Computed values

r2SCAN meta-GGA run on Li4TeO5 (P-1) finished: crystal density = 4.29 g/cm3, formation energy ΔEcp relative to the most competing phases = -45 meV per atom, cohesion energy = 4.19 eV/atom
r2SCAN meta-GGA run on Ni2MnGa (Fm-3m) finished: crystal density = 8.37 g/cm3, formation energy ΔEcp relative to the most competing phases = 11 meV per atom, cohesion energy = 4.22 eV/atom, DOS at the Fermi level = 0.81 per eV per atom [expt.: density 8.1 g/cm³ (cubic austenite, single crystal, composition close to stoichiometric)]
r2SCAN meta-GGA run on SrRuO4 (P2/c) finished: crystal density = 5.11 g/cm3, formation energy ΔEcp relative to the most competing phases = 35 meV per atom, cohesion energy = 5.00 eV/atom
r2SCAN+rVV10 run on ZnIn2SnAs4 (I-42m) finished: crystal density = 5.58 g/cm3, formation energy ΔEcp relative to the most competing phases = 6 meV per atom, cohesion energy = 3.13 eV/atom
r2SCAN meta-GGA run on ordered CuInTe0.5S1.5 (C2) finished: crystal density = 5.19 g/cm3, formation energy ΔEcp relative to the most competing phases = 29 meV per atom, cohesion energy = 3.50 eV/atom
r2SCAN meta-GGA run on Ca2BeSi2O7 (P-421m) finished: crystal density = 3.12 g/cm3, formation energy ΔEcp relative to the most competing phases = -11 meV per atom, cohesion energy = 6.34 eV/atom [expt.: density 3.03 g/cm³ (gugiaite)]
r2SCAN+rVV10 run on Cs6MgS4 (P6_3mc) finished: crystal density = 3.87 g/cm3, formation energy ΔEcp relative to the most competing phases = -9 meV per atom, cohesion energy = 3.12 eV/atom
DFT (PBEsol) run on Rh13Pt3 (Amm2) finished: crystal density = 14.48 g/cm3, formation energy ΔEcp relative to the most competing phases = 2 meV per atom, DOS at the Fermi level = 1.34 per eV per atom